First-principles data

| Formula | Symmetry | Theory | Result |
|---|---|---|---|
| ScSiTe3 | P-31m | r²SCAN+rVV10 | elastic constant C$_{11}$ 80.7 GPa; elastic constant C$_{12}$ 18.6 GPa; elastic constant C$_{13}$ 10.1 GPa; elastic constant C$_{33}$ 28.4 GPa; elastic constant C$_{44}$ 9.8 GPa; elastic constant C$_{15}$ 4.1 GPa |
| AgTi$_{3}$Se$_{6}$ | R-3, no. 148 | DFT (r2SCAN) | elastic constant C$_{11}$ 118 GPa; elastic constant C$_{12}$ 33.1 GPa; elastic constant C$_{13}$ 21.8 GPa; elastic constant C$_{33}$ 52.1 GPa; elastic constant C$_{44}$ 13.1 GPa; elastic constant C$_{14}$ -0.2 GPa |